First-principles data

CaPdTeO6 (space group P-31c), at 600 K; r2SCAN meta-GGA; median speed of heat-carrying phonons along the highest-κ direction 2.6 km s⁻¹; median heat-carrier lifetime in the most thermally conductive direction 5.4 ps
MgNi3B2 (space group P6422); r2SCAN meta-GGA; ħω_p,a 1.4 eV; c-axis plasma frequency 2.2 eV
Gd6IrO12 (space group R-3), at 300 K; r2SCAN meta-GGA; phonon thermal conductivity in the a direction inside one 100 nm grain 2.8 W m-1 K-1; lattice thermal conductivity κL of an individual 100 nm crystallite along the b axis 2.8 W m-1 K-1; intragrain lattice thermal conductivity along c for a grain size of 100 nm 3.4 W m-1 K-1
TmP (space group Fm-3m); r2SCAN+SOC (remark: The undoped crystal's own electrons and holes change the coefficient by 10 μV/K or more up to 10²¹ per cm³ at 300 K, up to 10²¹ at 600 K and up to 10²¹ at 900 K, and the second set's often at heavier doping and lower temperature too. Those values, of which some even have their sign reversed, hang on the overlap, and on giving electrons and holes the same relaxation time. r2SCAN can close a real gap. In the DFT code and without spin-orbit coupling, HSE06 gives these bands no gap); intrinsic Seebeck coefficient at 300 K with DOS scattering -5 uV/K; intrinsic Seebeck coefficient at 600 K with DOS scattering -10 uV/K; intrinsic Seebeck coefficient at 900 K with DOS scattering -15 uV/K